First-principles data

Crystal & Case & Method & Remark & Result \\
\hline
a free-standing (111) film of 5 cation layers cut from monoclinic (P21/c) Hf0.5Zr0.5O2 & Hf and Zr in alternate planes, with 5 H2O taken up on each face per 49 Å² cell & one-shot HSE06 on r2SCAN+rVV10 orbitals and geometries & not checked against measurements; some molecules are loosely bound and turn easily; sensitive to the arrangement of H; the k-mesh can miss a band edge & electron affinity χ referenced to the bulk CBM on the side with the higher vacuum level 0.76 eV; depth of the bulk conduction band minimum below vacuum on the lower-vacuum-level side 0.67 eV \\
polar o-HfO$_{2}$ (110) (bulk Pmn2_1, free-standing slab, 8 cation layers) & indexed with a = 3.4 Å, b = 5.1 Å, c = 3.8 Å, no adsorbates & r2SCAN+rVV10 & not checked against measurements; the k-mesh can miss a band edge & electron affinity measured from the bulk E$_{C}$ to the mean of the two surface vacuum levels 2.91 eV \\
a free-standing (111) film of 5 cation layers cut from cubic (Fm-3m) ZrO2 & in-plane lattice relaxed, with areas as cut, bare, held to its symmetry & one-shot HSE06 on r2SCAN+rVV10 orbitals and geometries & not checked against measurements; keeps its phase only while its symmetry is held; the k-mesh can miss a band edge & electron affinity measured from the bulk E$_{C}$ to the mean of the two surface vacuum levels 2.87 eV \\
unsupported (112) thin film of I41/amd anatase TiO$_{2}$ with a thickness of 6 metal-atom layers & 2 F in place of one O, substitution density 1 per 29 Å² on each surface & one-shot HSE06 on r2SCAN+rVV10 orbitals and geometries & not checked against measurements; one-shot gaps come out too wide in this compound; the k-mesh can miss a band edge & electron affinity measured from the bulk E$_{C}$ to the mean of the two surface vacuum levels 5.42 eV \\